Calculated properties

compound & system & functional & remark & O 1s core ionization energy (relative to the vacuum level of the surface with no adsorbate, calibrated using one experimental peak) [eV] & EB(O 1s) − EB(substrate O 1s) [eV] & initial-state contribution to the substrate-referenced oxygen 1s binding-energy shift [eV] & relaxation contribution to the O 1s chemical shift with respect to the substrate peak [eV] \\
\hline
hydroxyl-covered m-HfO2(-111) with terminal OH at 2.3/nm², bridging OH at 2.3/nm² and H2O at 2.3/nm² & surface O atom (bonded to H and Hf, and to Hf of the adsorbate; accepting an H bond from O; 0.3 Å below the adsorbate-free surface's top heavy atom) beside intact adsorbed Hf(NEtMe)4, adsorption density 0.76 nm⁻² & r2SCAN ΔSCF on r2SCAN+rVV10 geometries & its lab check passed, but had no case like this; at best metastable, as a reacted form is lower; a bond of the surface opens & 536.00 & 1.26 & 0.55 & 0.71 \\
hydroxylated α-cristobalite SiO2(101) (single silanols, 4.9 OH/nm²) & surface O atom (bonded to Si, and to W of the adsorbate; 0.3 Å below the adsorbate-free surface's top heavy atom) beside the adsorbed product of the step O-WCl4* + BEt3 → O-WEtCl3* + BEt2Cl (earlier: WCl5 binds at O-H and loses Cl as HCl), adsorption density 0.61 nm⁻² & r2SCAN ΔSCF on r2SCAN+rVV10 geometries & its lab check passed, but had no case like this; the product may have lower forms & 538.03 & 0.06 & 1.18 & -1.12 \\